{"compound": "cubic molybdenum", "space_group": "Im-3m, no. 229", "system": "Ag randomly substituted for Mo, defect-to-lattice-site ratio 3.0:100", "method": "DFT (PBEsol)", "density [g/cm³]": 10.5, "volume change from the perfect crystal with as many sites (uncertain by 0.5 points or more) [%]": 0.2}
{"compound": "RuO4/GaN(0001) with OH and H2O on the top-layer Ga atoms in a 3:1 ratio", "system": "molecular adsorption, coverage 0.95 nm⁻²", "method": "RPBE-D3//r2SCAN+rVV10", "remark": "not checked against measurements; the slab has an unscreened polarization field; the surface is metastable, as it has a lower form", "adsorption energy (negative if bound) [eV]": -0.35}
{"compound": "Si4O5N2 with an amorphous structure", "system": "reaction Si-N + H2 → Si-H + H-N of one molecule with one Si-N bond, single bond of length 1.8 Å chosen for a low saddle-point energy, nearest neighbours 3 N and 1 O for the attacked Si and 3 Si for the leaving N, angles to the bond at the latter 88° and 129°", "method": "r2SCAN on r2SCAN+rVV10 geometries", "remark": "barely checked against measurements; a learned potential made the glass; probably about 0.2 eV too low, to judge by coupled cluster on molecules", "transition-state energy (relative to the free gas and the empty glass) [eV]": 1.48, "activation barrier (from the molecule's lowest state beside the bond) [eV]": 1.51}
{"compound": "H-terminated Si(111) (apart from the reaction site)", "system": "band of the Si-Si stretch of SiH bonded to two Cl and Si (mixed with the symmetric Si-Cl stretch of Cl bonded to Si; motion of the slab's own bonds; one mode per cell) at the reacting site after the step SiH2Cl2(g) → SiHCl2* + H* (at two neighbouring top atoms (bare Si and bare Si)), slab model with a cell area of 1.2 nm²", "method": "DFT (PBEsol)", "remark": "not checked against measurements; the product may have lower forms; less sure, as it couples to atoms that were held", "infrared intensity (per cell, field normal to the surface) [km/mol]": 2.0}
{"compound": "amorphous SiO2 slab bearing 4.1 OH per square nanometer of surface", "system": "band of the Si-O stretch of OH bonded to Si (mixed with the motion of the slab's own bonds; the lower in wavenumber of 2 such; one mode per cell) at the reacting site before the step O-H* + O-HfI3* → (O)2HfI2* + HI (earlier: HfI4 binds at O-H and loses I as HI), slab model with a cell area of 1.5 nm²", "method": "rev-vdW-DF2", "remark": "one small patch, and a learned potential made the glass", "mean length of the stretching bonds [Å]": 1.629}
{"compound": "SiH3SiH2SiH2 on Co/Si-terminated CoSi(100) with 3.4 preadsorbed CO per nm²", "system": "periodic surface cell of 1.17 square nanometres", "method": "rev-vdW-DF2", "remark": "an adsorbate has partly split", "net Bader charge on the adsorbate [e]": 0.42, "work function change on adsorption [eV]": -0.20, "highest harmonic wavenumber of the adsorbate [cm-1]": 2163}
{"compound": "amorphous In-Ga-Zn-O (In:Ga:Zn = 3:1:1)", "system": "O atom (neighbours In at 2.11 Å (which has 5 O), In at 2.16 Å (5 O), In at 2.26 Å (5 O), In at 2.52 Å (6 O)), no defects, quench #8", "method": "DFT (r2SCAN)", "remark": "not checked against measurements; a learned potential made the glass", "initial-state O 1s binding-energy shift (relative to its element's mean in the defect-free film) [eV]": 0.21}
{"compound": "Mn solute at the Σ9 (114)[1-10] STGB in fcc Ir", "system": "substitutional (Ir replaced), solute loading 3.19 atoms per nm²", "method": "LDA + Landauer transport", "remark": "the same calculation in r2SCAN missed its lab check on pure metals' clean boundaries; a lower structure may exist; what a magnetic solute adds depends strongly on the functional; may not be converged", "specific resistance of one spin channel alone (spin up) [fΩ m²]": 1.22, "specific resistance of one spin channel alone (spin down) [fΩ m²]": 1.25}
{"compound": "β-Si3N4(0001) terminated with 6.0 NH2 and 6.0 NH groups per nm²", "system": "reaction N-H* + N-AlMe(OiPr)* → (N)2Al(OiPr)* + CH4 (later ligand exchange; following N-H* + AlMe2(OiPr) → N-AlMe(OiPr)* + CH4; the grafted Al is bonded to one N and two NH2 of the surface), computational cell spanning 1.50 nm^2", "method": "transition-state theory on HSE06-D3(BJ)//r2SCAN+rVV10 with a ωB97M-V cluster correction", "remark": "r2SCAN+rVV10 missed its lab check on barriers; a higher saddle may lie on the way; other bonds change too", "log10 of the rate constant of crossing the barrier in s⁻¹ (100 °C)": -1.6, "log10 of the rate constant of crossing the barrier in s⁻¹ (200 °C)": 1.6, "log10 of the rate constant of crossing the barrier in s⁻¹ (300 °C)": 3.6, "log10 of the rate constant of crossing the barrier in s⁻¹ (400 °C)": 5.1}
{"compound": "interstitial H in amorphous In-Y oxide (In:Y = 5:1)", "system": "mean over sites", "method": "HISS + transition-state theory with r2SCAN prefactors", "remark": "a learned potential made the glass; not checked against measurements", "log10 of the lowest-barrier hop's rate per second (charge +1, the proton moves to another O, at 100 °C)": 4.3, "log10 of the lowest-barrier hop's rate per second (charge +1, the proton moves to another O, at 250 °C)": 6.8}
{"compound": "vacant oxygen site near the boundary between (11-20)-oriented ZnO and its amorphous Al2O3 overlayer", "system": "5.6 Å from interface 2 on the ZnO side, site with 4 Zn neighbors", "method": "DFT (r2SCAN)", "remark": "one site in one model; the same calculation in HSE06 missed its lab check", "effective correlation energy U (charge +1) [eV]": -0.58}
{"compound": "entrance-channel complex of the gas-phase WH(O)2Cl + AlH3 → WH2(O)2 + AlH2Cl exchange reaction", "system": "singlet spin state", "method": "PW6B95-D3(BJ)//ωB97X-D3(BJ)", "remark": "not checked against measurements", "enthalpy at 298 K relative to the separated reactants [kJ/mol]": -120.1}
{"compound": "α-quartz germania", "system": "hydrogen–aluminum defect pair (H_i–Al_Ge), charge +1, spin 1/2, about C1 symmetry, nucleus: Ge with 4 O at 1.73 to 1.75 Å, 4.02 Å from the atom with the most spin", "method": "hybrid DFT (HSE06)", "remark": "HSE06, which gave the structure, may spread the hole too far", "quadrupole coupling eQVzz/h of ⁷³Ge [MHz]": 11.1, "field-gradient asymmetry η": 0.49, "net spin on the atom (in its Voronoi cell) [electrons]": -0.001, "net s spin on the atom (in its PAW sphere) [electrons]": -0.001, "net p spin on the atom (in its PAW sphere) [electrons]": -0.001, "net d spin on the atom (in its PAW sphere) [electrons]": 0.001}
{"compound": "amorphous indium gallium oxide with an atomic In:Ga ratio of 3:1", "system": "O atom (bonded to 3 In at 2.01 to 2.11 Å), no defects, quench #7", "method": "DFT (r2SCAN)", "remark": "such values missed their lab check; a learned potential made the glass", "quadrupole coupling C_Q of ¹⁷O [MHz]": 5.65, "field-gradient asymmetry η": 0.39}
{"compound": "Hf0.5Zr0.5O2:Y,Ta (6.25 and 6.25 cat%, respectively) in the monoclinic P21/c phase", "system": "film constrained in plane to the (001) net of the polar phase, biaxially strained by -2%, own lowest-energy orientation, alloy modeled by one Hf14Zr14Y2Ta2O64 SQS", "method": "r2SCAN+rVV10", "mean bond length of Y [Å]": 2.226}
{"compound": "ZrO2 in the tetragonal P42/nmc phase with 6.25% strontium and 6.25% tungsten substitution on the cation sublattice", "system": "σ = 0, single SQS configuration, Zr28Sr2W2O64", "method": "r2SCAN+rVV10", "effective coordination number of Sr": 7.8, "mean bond length of Sr [Å]": 2.446, "effective coordination number of Zr": 6.5, "mean bond length of Zr [Å]": 2.147, "effective coordination number of W": 4.6, "mean bond length of W [Å]": 1.856}